Calculated properties

Q: What does r2SCAN meta-GGA give for Ce-doped ZnO (P63mc, 2.08% of Zn sites substituted, 8.8×10²⁰ cm⁻³) (periodic array of neutral dopants, at the undoped r2SCAN lattice, site symmetry m) (remark: not checked against measurements; another form is close in energy, and other methods may prefer it; the relaxation didn't fully converge)?
A: The average bond length around Ce is 2.225 angstrom, the min. NN distance of Ce is 2.213 angstrom, the longest Ce nearest-neighbor bond length is 2.252 angstrom, the off-centre displacement of cerium is 0.07 angstrom, the net magnetisation per impurity atom is 0.93 μ_B and the average nearest-neighbor distance of the replaced atom in the undoped crystal is 1.973 angstrom.